DFT results

Within r2SCAN+rVV10, a top Sc atom (originally bonded to 6 F) carrying 3 OCH3 (the surface has 3 F fewer) on ScF₃(100) (6-fold coordinated site) (1.62 nm² slab cell) is found to have a Bader charge of the Sc atom of 2.21 e, a total Bader charge of the ligands of -2.00 e, an outward displacement of the Sc atom of -0.30 Å, a length of the Sc atom's shortest bond to the surface of 2.04 Å and a number of the Sc atom's remaining bonds to the surface of 3.